Calculated properties

At the transition-state theory on HSE06-D3(BJ)//r2SCAN+rVV10 with a CCSD(T) cluster correction level, the etch step (*O)SiCl3 + HF(g) → *OH + SiCl3F(g) (HF breaking the last Si-O back bond; once the site has reacted with 2 HCl) on amorphous SiO₂ surface with a coverage of 4.1 OH/nm² (attack on the 1.61 Å bond of the Si with pre-reaction bonds to O (1.61 Å) and Cl (2.01, 2.03, 2.04 Å), in a cell of 1.45 nm²) (remark: r2SCAN+rVV10 missed its lab check on barriers; one patch of a glass that a learned potential made; one site of one small amorphous model; the surface is metastable, as it has a lower form) shows a log10 of the rate of crossing the barrier in s⁻¹ (from the gas at 1 Torr, per free site, 25 °C) of -14.5, a log10 of the rate of crossing the barrier in s⁻¹ (from the gas at 1 Torr, per free site, 250 °C) of -7.3, a log10 of the rate of crossing the barrier in s⁻¹ (from the gas at 1 Torr, per free site, 600 °C) of -3.4, a log10 of the rate constant of crossing the barrier in s⁻¹ (from the adsorbed state, 25 °C) of -13.8, a log10 of the rate constant of crossing the barrier in s⁻¹ (from the adsorbed state, 250 °C) of -2.6 and a log10 of the rate constant of crossing the barrier in s⁻¹ (from the adsorbed state, 600 °C) of 3.3.
According to transition-state theory on HSE06-D3(BJ)//r2SCAN+rVV10, the reaction SiH3CH3(g) → SiH2CH3* + H* (dissociative adsorption) at neighbouring atoms of two dimers in one row (bare Si and bare Si) on unpassivated, adsorbate-free Si(001) surface, 2×1 (2.36 nm² simulation cell) (remark: r2SCAN+rVV10 missed its lab check on barriers; a state with two lone dangling bonds may have a lower, spin-polarized form) has a log10 of the rate of crossing the barrier in s⁻¹ (from the gas at 1 Torr, per free site, 400 °C) of 2.8, a log10 of the rate of crossing the barrier in s⁻¹ (from the gas at 1 Torr, per free site, 600 °C) of 2.6, a log10 of the rate of crossing the barrier in s⁻¹ (from the gas at 1 Torr, per free site, 800 °C) of 2.6, a log10 of the rate of crossing the barrier in s⁻¹ (from the gas at 1 Torr, per free site, 1000 °C) of 2.6, a log10 of the rate constant of crossing the barrier in s⁻¹ (from the adsorbed state, 400 °C) of 8.4 and a log10 of the rate constant of crossing the barrier in s⁻¹ (from the adsorbed state, 600 °C) of 9.3.
According to transition-state theory on r2SCAN+rVV10, the reaction SnH4(g) → SnH3* + H* (dissociative adsorption; SnH3 goes to the Ge atom and H to the Si atom) at the two atoms of one dimer (bare Si and bare Ge) on Si(001)-(2×1):H surface, apart from the reacting sites (2.36 nm² simulation cell) (remark: this method missed its lab check on barriers) has a log10 of the rate of crossing the barrier in s⁻¹ (from the gas at 1 Torr, per free site, 1000 °C) of 4.4, a log10 of the rate constant of crossing the barrier in s⁻¹ (from the adsorbed state, 400 °C) of 11.9, a log10 of the rate constant of crossing the barrier in s⁻¹ (from the adsorbed state, 600 °C) of 12.0, a log10 of the rate constant of crossing the barrier in s⁻¹ (from the adsorbed state, 800 °C) of 12.1 and a log10 of the rate constant of crossing the barrier in s⁻¹ (from the adsorbed state, 1000 °C) of 12.1.
At the transition-state theory on RPBE//r2SCAN+rVV10 level, the reaction SnH4(g) + H* → SnH3* + H2(g) (exchange with a surface group; the two bonds swap partners) at a surface Ge atom on H-terminated Ge(110) (1.36 nm² simulation cell) (remark: not checked against measurements) shows a log10 of the rate of crossing the barrier in s⁻¹ (from the gas at 1 Torr, per free site, 300 °C) of -13.6, a log10 of the rate of crossing the barrier in s⁻¹ (from the gas at 1 Torr, per free site, 400 °C) of -11.0 and a log10 of the rate of crossing the barrier in s⁻¹ (from the gas at 1 Torr, per free site, 500 °C) of -9.1.
At the transition-state theory on RPBE//r2SCAN+rVV10 level, the reaction O-H* + TiCl4 → O-TiCl3* + HCl (first ligand exchange) on hydroxylated wurtzite ZnO(10-10), with 3.0 terminal OH, 3.0 bridging OH and 3.0 H2O per nm² (1.34 nm² simulation cell) (remark: r2SCAN+rVV10 missed its lab check on barriers; a lower path may exist; other bonds change too) shows a log10 of the rate of crossing the barrier in s⁻¹ (from the gas at 1 Torr, per free site, 400 °C) of -4.7.
According to transition-state theory on rev-vdW-DF2//r2SCAN+rVV10, the etch step *HfF5 + HCl(g) → *HfF5-Cl + H (on 1 O) (HCl splitting its H-Cl bond) on amorphous HfO2 with 6.7 F per nm² (at a site where one Hf atom starts bonded to F at 1.89, F at 2.06, F at 2.09, F at 2.15, F at 2.16, O at 1.96 Å, 1.19 nm² cell) (remark: not checked against measurements; one patch of a glass that a learned potential made; one site of one small amorphous model; the surface is metastable, as it has a lower form) has a log10 of the rate of crossing the barrier in s⁻¹ (from the gas at 1 Torr, per free site, 25 °C) of 2.1, a log10 of the rate of crossing the barrier in s⁻¹ (from the gas at 1 Torr, per free site, 250 °C) of 2.2, a log10 of the rate of crossing the barrier in s⁻¹ (from the gas at 1 Torr, per free site, 600 °C) of 2.3, a log10 of the rate constant of crossing the barrier in s⁻¹ (from the adsorbed state, 25 °C) of 6.7, a log10 of the rate constant of crossing the barrier in s⁻¹ (from the adsorbed state, 250 °C) of 8.7 and a log10 of the rate constant of crossing the barrier in s⁻¹ (from the adsorbed state, 600 °C) of 9.8.